DFT results

Crystal  Method  Average high-frequency dielectric constant  Directionally averaged long-wavelength refractive index  Optical birefringence (extraordinary minus ordinary)  experiment
zinc blende magnesium sulphide  PBEsol  4.117  2.029  0.000  MgS (B1, Fm-3m): refractive index 2.271 (at 589 nm); MgS (rock salt, Fm-3m): electronic permittivity 5.1